1. In₂SnTe (I4̄2d, #122): HSE06+D3 atomic volume 34.6 Å³/atom